rocksalt PbTe (Fm-3m, No. 225), Pb_Te×, supercell size: 32 atoms, chemical potential limit: Te-rich / PET-MAD-S 1.6 (machine-learned potential) / E_form: 3.09 eV
InGa2Al3P6 (P31m) / r2SCAN (remark: doubtful: it includes the strain energy of another functional's geometry) / mixing enthalpy with respect to P3m1 GaAlP₂ and P3m1 InAlP₂: -4.726 meV/atom
intermetallic Ag₂Cd (Immm, No. 71) / SevenNet-l3i5 (machine-learned potential) / heat of formation: -0.07 eV per atom
yttrium scandium nitride (YSc₄N₅) (C2/m, No. 12), (100) facet, 4.7-Å-thick slab / PBE / work function Φ: 3.81 eV
ruthenium sulfide (RuS₂) (Pnnm, No. 58), Co_Ru, 1 of 8 replaced / PBE / total magnetic moment per cell: 0.987 Bohr magnetons / maximum site-projected spin moment: 0.833 Bohr magnetons
Cd5SSe4 (Imm2) / PET-OMat-S (machine-learned potential) / softest optical mode frequency at q = 0 (negative if unstable): 34.11 1/cm
potassium molybdenum chloride (K₂MoCl₆) (Fm-3m, No. 225), (111) facet, 22.5-Å-thick slab / revPBE / density of states within about 0.2 eV of the Fermi energy: 0.597 states/eV per atom / DOS spin polarization near E_F: 100 % / maximum site-projected spin moment: 1.684 Bohr magnetons
GeSi₃ (R3, No. 146) / HSE06 / calculated largest energy gap near the Fermi level: 0.992 eV / calculated energy separation between the highest filled and lowest empty states: 0.992 eV
SnC (P63mc), In substituting for Sn (site 2 of 2), 1 in 16 / LDA (remark: doubtful: it includes the strain energy of another functional's geometry) / substitutional energy: 1.15 eV
Nb₂CN (P-6m2, No. 187) / PBE / density of states within about 0.2 eV of the Fermi energy: 0.508 states/eV per atom / avg. Fermi velocity v_F: 3.645 10⁵ m/s
zinc hafnium oxide (Zn₂HfO₄) (Fd-3m, No. 227), V_Zn×, periodic cell with 28 atoms / PBE / mean radial displacement of the defect's first coordination shell (positive outward): 0.201 Å / maximum host-atom displacement: 0.295 Å
hafnium tantalum telluride (HfTaTe₄) (P2/m, No. 10) / rev-vdW-DF2 / density of states within about 0.4 eV of the Fermi energy: 0.497 states/eV per atom
LiNbO2 (P63/mmc), (11-20) surface, 7.2 Å film / r2SCAN / valence band maximum below the vacuum level: 3.03 eV
Ta₃Ge₂Si₄ (001) (C222, No. 21), 20.0-Å-thick slab / LDA (remark: doubtful: it includes the strain energy of another functional's geometry) / surface energy per unit area: 2.73 J/m^2
Heusler Ni₂MnSb (Fm-3m, No. 225), Sn_Sb, 1 of 8 replaced / PBEsol / density of states within about 0.4 eV of the Fermi energy: 0.579 states/eV per atom / DOS spin polarization near E_F: -12.72 % / total magnetic moment per cell: 31.1 Bohr magnetons / maximum site-projected spin moment: 3.433 Bohr magnetons
strontium calcium cadmium antimonide (SrCaCd₄Sb₄) (C2/m, No. 12) / AM05 / mean atomic volume: 28.6 Å3/atom
CrSr₂O₄Cl (Pbcm, No. 57) / r2SCAN / maximum site-projected spin moment: 0.746 Bohr magnetons
rutile TiO₂ (100), 6.9-Å-thick slab / PBE+U / electron affinity (EA): 5.12 eV [measured: TiO2 (rutile, P42/mnm): electron affinity 4 eV]
GaAl3PAs3 (Cm), (010) surface, 6.0 Å film / PBEsol+D3(BJ) / electron affinity (EA): 4.99 eV
MgZn2O3 (Pmm2), S substituting for O (site 4 of 4), 1 in 24 / r2SCAN / substitutional energy: 2.65 eV
Y2Sc5InN8 (C222) / SevenNet-0 (machine-learned potential) / G_H: 95.54 GPa / Hill Young's modulus E_H: 245.4 GPa / polycrystalline Poisson's ratio ν (Hill average): 0.284
D03 W₃Ta (110), 4.5-Å-thick slab / PBE / density of states within about 0.2 eV of the Fermi energy: 0.896 states/eV per atom
lutetium bismuth aluminum oxide (LuBiAl₂O₆) (R3, No. 146), Ge_Bi, 1 of 4 replaced / PBE / substitutional energy: 1.01 eV
Ti₂Te₂P (R-3m, No. 166) / r2SCAN+rVV10 (remark: doubtful: it includes the strain energy of another functional's geometry) / heat of formation: -1.04 eV per atom